First-principles data

formula; symmetry; system; theory; remark; result
HfZrMoSi2; Cmmm; -; OFR2; -; "electronic DOS in a window of about ±0.4 eV centered on the Fermi energy 0.374 states/eV per atom; mixing energy relative to Hf2MoSi2 and Zr2MoSi2 in the P4/mbm structure 0.655 meV atom⁻¹"
tetragonal Mg4LaGa3; P4/mmm; neutral Ga monovacancy (8-fold site), calculated in a cell of 32 atoms; OFR2; -; electronic DOS in a window of about ±0.4 eV centered on the Fermi energy 0.373 states/eV per atom
hexagonal Mg2Ga; P63/mmc; Ca-on-Mg substitution, on 1 of 36 sublattice sites; HSE06; -; electronic DOS in a window of about ±0.4 eV centered on the Fermi energy 0.339 states/eV per atom
Pd5Ge; C2/m; Pt substituting for Pd (next to 2 Ge and 9 Pd), 1 in 30; BEEF-vdW; -; electronic DOS in a window of about ±0.4 eV centered on the Fermi energy 0.718 states/eV per atom
orthorhombic MoPt2; Cmcm; neutral O interstitial defect, calculated in a cell of 36 atoms; PBEsol; -; electronic DOS in a window of about ±0.4 eV centered on the Fermi energy 0.593 states/eV per atom
trigonal Y3PdZn3Si2; P31m; neutral Si monovacancy, calculated in a cell of 27 atoms; LDA; -; electronic DOS in a window of about ±0.4 eV centered on the Fermi energy 0.492 states/eV per atom
Ti3Rh2In3; P-62m; neutral Rh-on-Ti antisite, 24-atom cell; r2SCAN+SOC; -; electronic DOS in a window of about ±0.4 eV centered on the Fermi energy 0.647 states/eV per atom
Sc5Pd4Zn; P4/mmm; -; LDA; -; electronic DOS in a window of about ±0.4 eV centered on the Fermi energy 0.789 states/eV per atom
tetragonal Nb3Ru4Cu; I4/mmm; neutral Cu antisite on the Nb site (14-fold site), calculated in a cell of 32 atoms; r2SCAN+D3(BJ); -; electronic DOS in a window of about ±0.4 eV centered on the Fermi energy 0.423 states/eV per atom
Sn5TeSe5; P-1; -; HSEsol; -; electronic DOS in a window of about ±0.4 eV centered on the Fermi energy 0.363 states/eV per atom
orthorhombic ordered Mg0.75Cd0.25Pt; Fmmm; -; HLE17; -; electronic DOS in a window of about ±0.4 eV centered on the Fermi energy 0.237 states/eV per atom
trigonal NbW3Se7Te; P3m1; Sb-on-W substitution (site 1 of 3), on 1 of 9 sublattice sites; r2SCAN+D3(BJ)-ATM; -; electronic DOS in a window of about ±0.4 eV centered on the Fermi energy 0.316 states/eV per atom
rhombohedral Hf3Ru4Al; R-3m; Zr-on-Hf substitution (14-fold site), on 1 of 12 sublattice sites; r2SCAN; -; electronic DOS in a window of about ±0.4 eV centered on the Fermi energy 0.389 states/eV per atom
orthorhombic VFeIrPt; Pmmm; -; PBEsol; doubtful; "electronic DOS in a window of about ±0.4 eV centered on the Fermi energy 0.796 states/eV per atom; spin polarization near the Fermi level -34.84 %; largest local spin magnetic moment μ_spin 2.317 μ_B"
CrB-type scandium monosilicide; -; -; HSE06; -; electronic DOS in a window of about ±0.4 eV centered on the Fermi energy 0.397 states/eV per atom
monoclinic Fe5Ni7; C2/m; -; HSE06; -; electronic DOS in a window of about ±0.4 eV centered on the Fermi energy 0.358 states/eV per atom
hexagonal Mg3Ir2PtIn3; P-62m; neutral Mg monovacancy, calculated in a cell of 27 atoms; HISS; -; electronic DOS in a window of about ±0.4 eV centered on the Fermi energy 0.340 states/eV per atom
monoclinic Co5NiAl6; P2/m; In-on-Al substitution (site 3 of 3), on 1 of 18 sublattice sites; r2SCAN; -; electronic DOS in a window of about ±0.4 eV centered on the Fermi energy 0.522 states/eV per atom
hexagonal Y2NiGe3; P6/mmm; -; HISS; -; electronic DOS in a window of about ±0.4 eV centered on the Fermi energy 0.268 states/eV per atom
monoclinic Cu2In2Sb; C2/m; Ni-on-Cu substitution, on 1 of 12 sublattice sites; HSE06; -; electronic DOS in a window of about ±0.4 eV centered on the Fermi energy 0.304 states/eV per atom
orthorhombic VMoNi14; Imm2; -; LDA (VWN); -; electronic DOS in a window of about ±0.4 eV centered on the Fermi energy 1.488 states/eV per atom
tetragonal LuCu2Si2; I4/mmm; neutral Cu antisite on the Si site, calculated in a cell of 25 atoms; HSE06; -; electronic DOS in a window of about ±0.4 eV centered on the Fermi energy 0.230 states/eV per atom
tetragonal Ba2SrIn; P4mm; neutral C interstitial defect, calculated in a cell of 32 atoms; r2SCAN; -; electronic DOS in a window of about ±0.4 eV centered on the Fermi energy 1.038 states/eV per atom
tetragonal Ca2Pt4AuSn3; P-4m2; neutral Pt monovacancy (site 1 of 3), calculated in a cell of 30 atoms; r2SCAN+rVV10; -; electronic DOS in a window of about ±0.4 eV centered on the Fermi energy 0.432 states/eV per atom